| Compound | Symmetry | System | Method | Specific surface energy [J/m²] |
|---|---|---|---|---|
| Zr2Co5AlB2 | P4/mbm | (410) surface | r²SCAN | 2.74 |
| lithium lanthanum nitride (Li3LaN2) | Ia-3 | (110) surface plane | r²SCAN | 0.86 |